compound; space group; system; functional; remark; result
BaMg2Bi2; I4/mmm; (101) surface, 17.6 Å film; hybrid DFT (HSE06); -; computed band gap 0.94 eV
beta-V₂BaP₄O₁₄; -; Sn substituting for vanadium (Sn_V), substituted fraction x = 1/4; BEEF-vdW; -; "net spin moment of the cell 6.999 μB; largest spin moment on one atom 2.150 μB"
rock-salt MgO; -; Au substituting for Mg (Au_Mg), substituted fraction x = 1/16; SevenNet-0+D3(BJ) (machine-learned potential); -; substitution energy 6.91 eV
TaScO₄ (010) surface; Pmn2₁, no. 31; 12.6 Å thick; DFT (r2SCAN); -; surface energy 0.91 J/m2
Au5Ag4Ge; P4/mmm; -; SevenNet-l3i5 (machine-learned potential); without LO-TO splitting; highest zone-center phonon frequency 148 cm-1
Ta₃HfSi₂; Fmm2, no. 42; neutral missing Si atom (V_Si), 36-atom supercell; DFT (r2SCAN); -; "mean outward shift of the defect site's first shell of neighbours -0.044 Å; largest shift of a host atom 0.106 Å"
Ga₂Hf₆N; Fm3̄m, no. 225; -; hybrid DFT (HSE06); -; density of states within about 0.4 eV of the Fermi level 0.582 states/eV per atom
ordered PbS₀.₄Se₀.₆; C2/m, no. 12; In substituting for Pb (In_Pb) (next to 6 Se), substituted fraction x = 1/15; DFT (PBEsol); doubtful; "net spin moment of the cell 0.324 μB; largest spin moment on one atom 0.076 μB"
CoNi4; I4/m; (001) surface, 6.9 Å film; DFT (LDA); doubtful: it includes the strain energy of another functional's geometry; surface energy 3.19 J/m2
Ta₂ZrC₃ (010) surface; C2/c, no. 15; 14.3 Å thick; DFT (r2SCAN); -; surface energy 3.25 J/m2
Hf2S; P63/mmc; Pd substituting for Hf, 6.25% Pd; DFT (LDA); -; density of states within about 0.4 eV of the Fermi level 0.510 states/eV per atom
Mn3Fe5; Pmm2; -; DFT (PBEsol); doubtful; "transverse speed of sound in a polycrystal 4.494 km/s; elastic Debye temperature 687.8 K"
In₂CuNiPd; P3m1, no. 156; neutral Pd self-interstitial (Pdᵢ), 30-atom host supercell, chemical potentials taken from the elemental phases; r2SCAN+rVV10; -; formation energy -1.78 eV
Au₈Sc₃Hf₃; Amm2, no. 38; -; DFT (r2SCAN); -; formation energy -0.67 eV/atom
ordered HfNbSe₀.₅S₁.₅Te₂; P1, no. 1; -; vdW-DF3-opt1; doubtful: it includes the strain energy of another functional's geometry; energy of mixing from HfNbSe2Te2 and HfNbS2Te2 in the Cm structure 4.760 meV/atom
PdRb₂I₆ (101) surface; I4/m, no. 87; 12.7 Å thick; DFT (PBEsol); -; electron affinity 5.00 eV
BiSbTe; Pnma, no. 62; Si substituting for Sb (Si_Sb), substituted fraction x = 1/8; optPBE-vdW; -; substitution energy 1.12 eV
Co₂Ge; -; thin (100)-oriented layer, roughly 7 Å in thickness, outermost Co sites occupied by Pt; DFT (r2SCAN); -; net magnetic moment 0.81 μB/atom
Ta3W; R-3m; neutral Ta vacancy, 32-atom cell; r2SCAN+SOC; -; density of states within about 0.4 eV of the Fermi level 1.005 states/eV per atom
CoMnTiGe (110) surface; F4̄3m, no. 216; 8.1 Å thick; PBEsol+DMFT; -; "largest lasting moment of a d shell in the paramagnet 2.744 μB; largest instantaneous moment of a d shell 3.091 μB"
paramontroseite VO₂; -; Ca substituting for vanadium (Ca_V), substituted fraction x = 1/8; hybrid DFT (HSE06); -; substitution energy -0.10 eV
Sr₂SbSnP (010) surface; P2₁/m, no. 11; 17.6 Å thick; HISS; -; computed smallest direct gap 0.803 eV
Au5Zn2Ga2; C2/m; -; MACE-MPA-0 (machine-learned potential); without LO-TO splitting; highest zone-center phonon frequency 167 cm-1
La₃NPBi (010) surface; P2₁/m, no. 11; 6.5 Å thick; DFT (PBEsol); -; work function 2.37 eV
ordered Cs₀.₅Rb₀.₅SbS₂ (100) surface; C2, no. 5; 15.8 Å thick; DFT (PBEsol); -; surface energy 0.16 J/m2
Mg4La2NiAu; Amm2; (110) surface, 9.7 Å film; DFT (r2SCAN); -; "mean distance to the nearest neighbour 2.721 Å; distance between the film's outermost nuclei 9.342 Å; shortest distance between two atoms 2.385 Å"
Fe₂NiSe₄ (110) surface; C2/m, no. 12; 9.9 Å thick; DFT (PBEsol); -; surface energy 0.48 J/m2
NaBa3SbO6; R-3c; neutral Na vacancy, 44-atom cell; DFT (r2SCAN); -; "mean outward shift of the defect site's first shell of neighbours 0.086 Å; largest shift of a host atom 0.092 Å"
MnCs₂Se₂; Ibam, no. 72; neutral F interstitial defect (Fᵢ), 30-atom host supercell, chemical potentials taken from the elemental phases; DFT (r2SCAN); not the ground state; formation energy -2.85 eV
InIrY₂ (110) surface; P4/mmm, no. 123; 12.1 Å thick; HISS; doubtful; density of states within about 0.2 eV of the Fermi level 0.475 states/eV per atom
Ni₅Pd₂Co; R3m, no. 160; Ag substituting for Ni (Ag_Ni) (site 4 of 5), Ag doping level: 20%; DFT (PBEsol); -; "lattice constant a 2.616 Å; lattice constant c 50.22 Å; mean distance from the doped site to its 12 nearest neighbours 2.698 Å; change in volume per atom 6.592 %"
Ir₃V; Pm3̄m, no. 221; Mo substituting for vanadium (Mo_V), substituted fraction x = 1/8; DFT (PBEsol); -; "lattice constant a 3.801 Å; mean distance from the doped site to its 12 nearest neighbours 2.698 Å; change in volume per atom 0.570 %"